According to r2SCAN, HfVP (space group No. 62) has a free-carrier plasma energy without interband screening of 2.85 eV, a minimum Drude plasma frequency over polarization directions of 2.66 eV, a lowest plasmon energy of 21.03 eV, an α_s (opaque sample) of 44 %, a light transmittance τ_v of a 10 nm layer of 23 % and a width of the energy range where the principal components of Re ε differ in sign of 0.00 eV.
According to r2SCAN, Zr2ZnC (space group No. 63) has a mean atomic volume of 16.4 Å³/atom.
According to r2SCAN, Ti2WAl (space group No. 123) has an interband part of Im ε(ω) at a photon energy of 3 eV of 18 and an interband part of Im ε(ω) at a photon energy of 5 eV of 12.
At the r2SCAN level, Ag3Au7Sn2 (space group No. 10) shows an Au–Sn nearest-neighbor distance of 2.81 angstrom and an Ag–Au nearest-neighbor distance of 2.86 angstrom.
According to r2SCAN+rVV10, CsLiThSe3 (space group Cmcm) has an electron effective mass m* of 0.91 m₀.
At the r2SCAN+U+rVV10 level, SrPb2CrCl8 (space group P2/m) shows a mean atomic volume of 29.1 Å³/atom.
According to r2SCAN+rVV10, Ba2MgAu3Bi4 (space group No. 115) has an electronic DOS at the Fermi energy of 0.15 per eV per atom.
At the r2SCAN level, Mg4Ni5Sb4 (space group No. 160) shows a bulk modulus K of 100 GPa.